DFT results

Ni7MnMg4 [C2221], middle pair; SevenNet-0 (machine-learned potential); pair binding energy (negative = bound): -0.077 eV
In2CdSiAs4 [I-42m], neutral As vacancy (V_{As}), 32-atom cell, from the pure elements; HSE06 (remark: doubtful: it includes the strain energy of another functional's geometry); defect formation energy: 3.02 eV
Fe2NbSr3O9 [P-3m1], neutral Sr vacancy (V_{Sr}) (site 1 of 2), 45-atom cell; PBEsol; mean density of states in a window of roughly ±0.4 eV centred on E_F: 0.252 states/eV per atom; spin polarization near E_F: -20.91 %; M_tot per cell: 20.39 μB; largest on-site spin moment: 2.708 μB
SnAg2SSe2 [Cmc21], (010) surface, 10.9 Å film; PBEsol; electron affinity: 4.93 eV
WIn3O3F3 [R3]; r2SCAN; electron effective mass: 0.57 m₀
CoCrV2 [P4/mmm]; PET-OMat-S (machine-learned potential); second-order elastic constant C44: 58.82 GPa; Poisson's ratio ν_H in the Hill approximation: 0.345; aggregate compressional wave velocity V_P: 6.358 km/s; transverse elastic wave velocity in the polycrystal: 3.092 km/s; Debye temperature from elastic wave velocities: 450.3 K
lithium hexafluoroplumbate [R3]; r2SCAN+rVV10; calculated width of the largest electronic gap close to E_F: 4.313 eV; calculated highest occupied to lowest unoccupied eigenvalue gap: 4.313 eV
ZnPt5Mn2 [Pbam], (100) surface, 8.1 Å film; HSE06; mean density of states in a window of roughly ±0.2 eV centred on E_F: 0.342 states/eV per atom; spin polarization near E_F: -24.53 %; largest on-site spin moment: 4.487 μB
Ag3Pt [C2/m], (010) surface, 7.1 Å film; BEEF-vdW; electron work function: 4.60 eV
AgRbSiF6 [P312], neutral native Si interstitial (Si_{i}), 27-atom cell; HSE06; calculated width of the largest electronic gap close to E_F: 2.127 eV; calculated highest occupied to lowest unoccupied eigenvalue gap: 1.866 eV
Cu3Au2Pt2 [P-1]; r2SCAN+rVV10; mean density of states in a window of roughly ±0.4 eV centred on E_F: 0.407 states/eV per atom
HfTi4C2N3 [C2/m], (001) surface, 4.8 Å film; r2SCAN; mean nearest-neighbour distance: 1.998 angstrom; film thickness (nucleus to nucleus): 3.961 angstrom; smallest interatomic separation: 1.929 angstrom